compound, system, theory, remark, ΔE_seg of the lowest-energy segregation site vs. the most stable bulk Mo site (negative = favourable) [eV]
Mg at the Σ13 (510)[001] symmetric tilt grain boundary in bcc Mo, 1.32 solute atoms per nm², RPBE, the same calculation in r2SCAN missed its lab check, -0.79